Simulation summary

| Formula | Symmetry | Method | Result |
|---|---|---|---|
| WRhP2 | P6_3/mmc, no. 194 | r2SCAN meta-GGA | mean Bader atomic volume of tungsten 14.1 Å3; mean Bader atomic volume of rhodium 14.2 Å3; mean Bader atomic volume of phosphorus 14.8 Å3 |
| YZr2Sn | Cmcm, no. 63 | r2SCAN meta-GGA | mean Bader atomic volume of yttrium 18.3 Å3; mean Bader atomic volume of zirconium 22.1 Å3; mean Bader atomic volume of tin 40.4 Å3 |
| CaMg2Ag | Cmcm | r2SCAN meta-GGA | mean Bader atomic volume of calcium 16.6 Å3; mean Bader atomic volume of magnesium 16.6 Å3; mean Bader atomic volume of silver 49.0 Å3 |
| SrPdAl | Pbcm | r2SCAN meta-GGA | mean Bader atomic volume of strontium 20.9 Å3; mean Bader atomic volume of palladium 32.2 Å3; mean Bader atomic volume of aluminum 16.2 Å3 |
| ordered Ba0.5Sr0.5Sn2 | F-43m, no. 216 | r2SCAN meta-GGA | mean Bader atomic volume of barium 29.7 Å3; mean Bader atomic volume of strontium 22.9 Å3; mean Bader atomic volume of tin 34.6 Å3 |
| C18H12Br2 | P2_1/c, no. 14 | r2SCAN+rVV10 | mean Bader atomic volume of carbon 10.4 Å3; mean Bader atomic volume of hydrogen 6.7 Å3; mean Bader atomic volume of bromine 35.5 Å3 |
| LiTlBi2O6 | R3, no. 146 | r2SCAN meta-GGA | mean Bader atomic volume of lithium 3.5 Å3; mean Bader atomic volume of thallium 16.4 Å3; mean Bader atomic volume of bismuth 15.4 Å3; mean Bader atomic volume of oxygen 14.7 Å3 |
| ordered Mg0.5Cd0.5O | Cm, no. 8 | r2SCAN meta-GGA | mean Bader atomic volume of magnesium 5.1 Å3; mean Bader atomic volume of cadmium 17.2 Å3; mean Bader atomic volume of oxygen 16.5 Å3 |
| In2CrF6 | P-1, no. 2 | r2SCAN+U | mean Bader atomic volume of indium 16.1 Å3; mean Bader atomic volume of chromium 10.9 Å3; mean Bader atomic volume of fluorine 13.8 Å3 |
| Li2PaI8 | C2/m, no. 12 | r2SCAN+rVV10 | mean Bader atomic volume of lithium 4.3 Å3; mean Bader atomic volume of protactinium 20.8 Å3; mean Bader atomic volume of iodine 52.0 Å3 |
| BaSr8Ca3 | P-31m, no. 162 | r2SCAN meta-GGA | mean Bader atomic volume of barium 54.1 Å3; mean Bader atomic volume of strontium 49.4 Å3; mean Bader atomic volume of calcium 54.4 Å3 |
| La8RuAu2 | C2/m, no. 12 | r2SCAN meta-GGA | mean Bader atomic volume of lanthanum 29.7 Å3; mean Bader atomic volume of ruthenium 31.9 Å3; mean Bader atomic volume of gold 37.1 Å3 |
| NbVW | P4/nmm, no. 129 | r2SCAN meta-GGA | mean Bader atomic volume of niobium 15.5 Å3; mean Bader atomic volume of vanadium 11.7 Å3; mean Bader atomic volume of tungsten 19.8 Å3 |
| Cr2FeCo9 | P4/mmm, no. 123 | r2SCAN meta-GGA | mean Bader atomic volume of chromium 9.8 Å3; mean Bader atomic volume of iron 10.5 Å3; mean Bader atomic volume of cobalt 11.4 Å3 |
| Ca2PdZn3 | R-3m, no. 166 | r2SCAN meta-GGA | mean Bader atomic volume of calcium 14.2 Å3; mean Bader atomic volume of palladium 25.4 Å3; mean Bader atomic volume of zinc 20.4 Å3 |
| Pd7GaGe2 | I4/mmm, no. 139 | r2SCAN meta-GGA | mean Bader atomic volume of palladium 17.0 Å3; mean Bader atomic volume of gallium 12.5 Å3; mean Bader atomic volume of germanium 12.8 Å3 |